DFT results

Compound; Space group; Case; Theory; Remark; Result
Mg₂CdSeS₂; Cmc2₁; -; HSEsol; -; "calculated E_g^dir 3.34 eV; calculated band gap with SOC 3.27 eV; crystal density 3.49 g/cc; decomposition energy ΔE_d (compound minus competing phases) 61 meV atom⁻¹"
scandium cobalt boride (ScCo₄B₄); P4₂/nmc; -; r2SCAN; -; net magnetic moment μ 0.0 μB/atom
Be₂Si₂AsP₃; C2; lithium atom occupying a beryllium lattice site (Li_Be); a hydrogen-like model (on r²SCAN's band mass); a hydrogen-like estimate; "depth of the deepest CTL from the closest band edge 0.06 eV; acceptor transition level of the dopant relative to the valence-band maximum 0.06 eV"
PF5; P63/mmc; -; r²SCAN+rVV10; -; heat of formation -2.8 eV per atom
Ce₂SbO₂; P-3m1; -; r2SCAN; the magnetic order is undecided; net magnetic moment μ 0.3 μB/atom
LiNbO3-type manganese metatitanate; -; ion: Cu, by: interstitial, directions: 1; a learned potential (on structures that it relaxed and DFT didn't); -; MLFF-predicted migration energy E_m of Cu_i along the easiest route 0.19 eV
magnesium zinc tantalum oxide (Mg₂Zn₂Ta₂O₉); P-3c1; -; r2SCAN; -; B_0 174 GPa
thorium hafnium oxide (ThHf₂O₆); Pnma; (201)-oriented surface, against: GaN; r2SCAN; about 0.7 eV more on a face of like energy; "semilocal ionisation potential IP = E_vac − E_V 6.40 eV; semilocal electron affinity χ = E_vac − E_C 1.15 eV"
intermetallic Cs₂Ba; P6₃/mmc; -; r²SCAN+rVV10; -; "maximum local moment m_max 0.11 μ_B; magnetization 0.01 T; abs(P(E_F)) 1 %"
Li₈Ca₅MgSi₄N₁₂; C2/m; (001)-oriented surface; r2SCAN; may be polar; surface energy γ 1.4 J/m^2
gallium(II) oxide (GaO); Pnnm; -; HSE06; -; heat of formation -1.6 eV per atom
gadolinium bismuth oxide (Gd₉BiO₁₅); P-1; -; r2SCAN; the magnetic order is undecided; net magnetic moment μ 0.0 μB/atom
calcium aluminum selenide (CaAl₂Se₄); P-3m1; -; r²SCAN+rVV10; -; net magnetic moment μ 0.0 μB/atom
tantalum sulfide (Ta₂S); Pbcm; -; r2SCAN; -; net magnetic moment μ 0.0 μB/atom
intermetallic WMo₇Re; C2/m; (001)-oriented surface; r2SCAN; -; molecular H₂O adsorption energy (DFT, r2SCAN) -0.57 eV
calcium metatantalate (CaTa₂O₆); Pbcn; interstitial hydrogen (Hᵢ); derived from HSE06, and from the study of a defect (r²SCAN, against HSE06's band edges); -; defect formation energy of hydrogen in the +1 charge state at the hydrogen donor transition level 2.13 eV
zirconium titanium oxide (ZrTi₂O₆); Cmc2₁; -; r2SCAN; -; net magnetic moment μ 0.0 μB/atom
zirconium carbide (Zr₅C₄); C2/m; -; r2SCAN; -; "shear elastic modulus 138 GPa; elastic modulus 332 GPa"
TiTa3S6; P6322; -; r²SCAN+rVV10; -; volume 18 Å³/atom
potassium gallium chromium nitride (K₃GaCrN₄); Pnna; -; r2SCAN; -; B_0 48 GPa
lanthanum chromium molybdenum nitride (La₁₂CrMo₁₁N₃₆); P1; -; r2SCAN; -; calculated energy gap 2.1 eV
Pb3Ta2S4; P-3m1; (0001) surface; vdW-DF3-opt2; -; surface energy γ 0.4 J/m^2
alpha-Ga₄GeO₈; -; -; r2SCAN; -; "crystal density 5.65 g/cc; decomposition energy ΔE_d (compound minus competing phases) 1 meV atom⁻¹; E_coh 4.94 eV per atom"
chromium ruthenium germanide (Cr₃Ru₂Ge₂); P4/mmm; (001)-oriented surface; r2SCAN; -; workfunction 5.0 eV
Sr₃GeO; Pnma; lanthanum atom occupying a strontium lattice site (La_Sr); a hydrogen-like model (on r²SCAN+rVV10's band mass); a hydrogen-like estimate; "deepest defect level from the nearest band edge (HSE06) 0.00 eV; HSE06 lanthanum donor ionization energy 0.00 eV"
cobalt ruthenium aluminum silicide (CoRuAlSi); Pmma; (100)-oriented surface, sites: 1; RPA, on RPBE's structures; -; hydrogen adsorption energy in the random phase approximation -0.36 eV
Rb2Sc6S9; P-31m; -; r2SCAN; -; heat of formation -2.1 eV per atom
lanthanum palladium germanide (LaPd₂Ge); Pnma; (101)-oriented surface; r2SCAN; -; surface energy γ 1.1 J/m^2
scandium rhodium vanadium oxide (ScRhV₂O₈); C2/m; (001)-oriented surface, on: cation; r²SCAN+U; -; "energy change upon H₂O adsorption on a metal or metalloid ion -1.35 eV; energy change upon NH₃ adsorption on a metal or metalloid ion -1.37 eV; relative energy of adsorption ΔE_ad(H₂O) − ΔE_ad(NH₃) at a surface metal or metalloid ion 0.02 eV"
calcium carbodiimide (CaCN₂); R-3m; -; HSE06; -; calculated energy gap 4.8 eV
intermetallic CoPt₈; I4/mmm; -; r2SCAN; -; volume 15 Å³/atom
lanthanum nickel tin oxide (La₂NiSnO₆); P2₁/c; -; r²SCAN+U; -; net magnetic moment μ 0.0 μB/atom